Simulation summary

When interstitial B atom at a basal edge dislocation with b = 1/3⟨11-20⟩ in hexagonal Co (No. 194) (slip vector 1/3⟨11-20⟩, slip plane (0001), line sense along ⟨1-100⟩, linear defect density 1 per 8.7 Å) is calculated with RPBE, the shortest bond length of B at the dislocation core is 1.92 Å, the Löwdin atomic charge of B at the dislocation core is -1.17 e, the Hirshfeld moment on the B atom at the dislocation core is 0.10 μB, the separation between the most favourable binding site and the centre of the dislocation core is 3.1 Å and the percentage excess in Voronoi volume at its preferred site in the pristine core is 2.1 %.